SrAl<sub>4</sub> (space group No. 139), -3% uniaxial strain along [001]
functional: DFT (PBE)
volume: 22.1 Å³ per atom

MgTaNbO<sub>6</sub> (space group No. 113), -0.8% uniaxial strain along [001]
functional: DFT (r2SCAN)
lowest optical phonon at the zone centre (negative if imaginary): -63.04 cm⁻¹
mean electronic relative permittivity: 5.024
long-wavelength refractive index (mean over directions): 2.241
birefringence (extraordinary less ordinary index): 0.097

Hg<sub>3</sub>Pb<sub>2</sub>SiCl<sub>18</sub>, free-standing 2D crystal
functional: PBEsol+D3(BJ)
electron affinity: 6.17 eV

KNaO (space group No. 216)
functional: DFT (PBE)
elastic constant C11: 73.81 GPa
elastic constant C12: 13.24 GPa
elastic constant C44: -4.44 GPa

Na<sub>4</sub>AuBiS<sub>4</sub> (space group No. 12), -2.4% uniaxial strain along [010]
functional: PET-MAD-S 1.6 (machine-learned potential)
volume: 24.2 Å³ per atom

CuRu<sub>2</sub>P<sub>2</sub>I<sub>2</sub> (space group No. 216), +0.5% uniaxial strain along [111]
functional: RPBE
density of states within about 0.4 eV of the Fermi level: 0.436 states/eV per atom

Ru2RhPt (space group P3m1)
functional: SevenNet-0 (machine-learned potential)
bulk modulus: 262 GPa

Ta3Nb5P8 (space group P3m1)
functional: PET-OMat-S (machine-learned potential)
formation energy: -0.96 eV per atom